formula & space group & system & method & remark & isotropic ¹¹⁵In hyperfine coupling a [MHz] & axial ¹¹⁵In hyperfine coupling b (A∥ = a + 2b) [MHz] \\
\hline
bixbyite indium oxide & Ia$\bar{3}$ & indium–oxygen divacancy (V$_{\mathrm{In}}$–V$_{\mathrm{O}}$), charge 0, spin 1/2, on the In site with 6 O at a mean 2.19 Å, about C1 symmetry, nucleus: In with 6 O at 2.13 to 2.25 Å, 2.25 Å from the atom with the most spin & DD-PBE0 on HSE06 geometries & this charge is never the stable one; the isotropic part lacks core polarization & -64.8 & -2.39 \\
InGaZnO4 & P2/m & Sn on In's site next to a vacancy of In, Ga and Zn ordered in rows, charge -1, spin 1/2, on the In site with 6 O at a mean 2.19 Å and the In site with 6 O at a mean 2.19 Å, about C1 symmetry, nucleus: In with 6 O at 2.09 to 2.26 Å, 2.23 Å from the atom with the most spin & r2SCAN on HSE06 geometries & the isotropic part lacks core polarization & -81.0 & -2.42 \\
zinc-blende InP & F-43m & vacancy of In next to a vacancy of P, charge +1, spin 1/2, about Cs symmetry, nucleus: In with 4 P at 2.53 to 2.58 Å, 2.55 Å from the atom with the most spin, mean of 2 alike & PBEsol on HSE06 geometries & the isotropic part lacks core polarization & -73.5 & 4.24 \\